{"formula": "Na5HCl4", "sg": "#139", "xc": "DFT-PBEsol", "formation energy from the elements [eV per atom]": -1.49}
{"formula": "AlKTe2", "sg": "#66", "xc": "SevenNet-l3i5+D3(BJ) (machine-learned potential)", "formation energy from the elements [eV per atom]": -0.76}